Simulation summary

| compound | space group | theory | result | observed |
|---|---|---|---|---|
| Ir3Pd2Ni3Si4 | Pm | DFT-PBE | ρ 11.35 g/cc; average distance from each atom to its closest neighbor 2.342 angstrom; unit cell dimension a 5.804 angstrom; b 3.784 angstrom; c 7.184 angstrom; lattice angle β of the conventional cell 91.07 degrees | - |
| tetragonal BaSrZrSnO₆ | I4/mmm | DFT-PBEsol | ρ 6.286 g/cc; average distance from each atom to its closest neighbor 2.221 angstrom; unit cell dimension a 5.849 angstrom; c 16.40 angstrom; Ba–neighbour distance averaged over the 12 closest atoms 2.923 angstrom; Sr–neighbour distance averaged over the 12 closest atoms 2.909 angstrom | - |
| cubic ordered Si₀.₆₂₅Ge₀.₃₇₅ | P4̄3m | DFT-PBEsol | ρ 3.524 g/cc; average distance from each atom to its closest neighbor 2.380 angstrom; unit cell dimension a 5.527 angstrom; Ge–neighbour distance averaged over the 4 closest atoms 2.402 angstrom; Si–neighbour distance averaged over the 4 closest atoms 2.388 angstrom | - |
| triclinic SnSiGe₂O₈ | P1̄ | DFT (r2SCAN) | ρ 6.061 g/cc; average distance from each atom to its closest neighbor 1.841 angstrom; unit cell dimension a 4.461 angstrom; b 5.293 angstrom; c 5.295 angstrom; Ge–neighbour distance averaged over the 6 closest atoms 1.901 angstrom | - |
| monoclinic MoTa₂VO₈ | Cm | DFT-PBE | ρ 6.662 g/cc; average distance from each atom to its closest neighbor 1.927 angstrom; unit cell dimension a 12.27 angstrom; b 4.011 angstrom; c 6.729 angstrom; lattice angle β of the conventional cell 106.5 degrees | - |
| Hf2SnSiO8 | Pmm2 | DFT-PBE | ρ 3.316 g/cc; average distance from each atom to its closest neighbor 1.804 angstrom; unit cell dimension a 6.001 angstrom; b 6.097 angstrom; c 8.646 angstrom; Si–neighbour distance averaged over the 4 closest atoms 1.635 angstrom | - |
| triclinic Hf₂ZrSnSe₈ | P1 | DFT-PBE | ρ 6.944 g/cc; average distance from each atom to its closest neighbor 2.677 angstrom; unit cell dimension a 6.534 angstrom; b 6.549 angstrom; c 6.709 angstrom; Zr–neighbour distance averaged over the 7 closest atoms 2.785 angstrom | - |
| monoclinic ordered Zr₀.₅Ti₀.₅O₂ | P2₁ | DFT-PBE | ρ 5.120 g/cc; average distance from each atom to its closest neighbor 1.994 angstrom; unit cell dimension a 5.030 angstrom; b 5.091 angstrom; c 5.215 angstrom; lattice angle β of the conventional cell 99.40 degrees | Zr0.5Ti0.5O2 (orthorhombic, Pbcn): density = 5.15 g/cm³ (theoretical density from unit cell) |
| trigonal Al₇BN₈ | P3m1 | DFT (r2SCAN) | ρ 3.303 g/cc; average distance from each atom to its closest neighbor 1.790 angstrom; unit cell dimension a 6.098 angstrom; c 4.866 angstrom; Al–neighbour distance averaged over the 4 closest atoms 1.883 angstrom; B–neighbour distance averaged over the 4 closest atoms 1.668 angstrom | - |
| Al5PSb2As2 | Cm | DFT-PBEsol | ρ 3.754 g/cc; average distance from each atom to its closest neighbor 2.472 angstrom; unit cell dimension a 21.41 angstrom; b 4.123 angstrom; c 5.822 angstrom; lattice angle β of the conventional cell 105.8 degrees | - |
| trigonal Gd₈O₈SeS₃ | P3̄m1 | DFT-PBE | ρ 7.371 g/cc; average distance from each atom to its closest neighbor 2.434 angstrom; unit cell dimension a 7.759 angstrom; c 6.747 angstrom; Se–neighbour distance averaged over the 6 closest atoms 2.964 angstrom; S–neighbour distance averaged over the 6 closest atoms 2.938 angstrom | - |
| Ta2NbN3 | R32 | DFT (r2SCAN) | ρ 12.70 g/cc; average distance from each atom to its closest neighbor 2.224 angstrom; unit cell dimension a 5.100 angstrom; c 8.654 angstrom; Ta–neighbour distance averaged over the 6 closest atoms 2.227 angstrom; Nb–neighbour distance averaged over the 6 closest atoms 2.235 angstrom | - |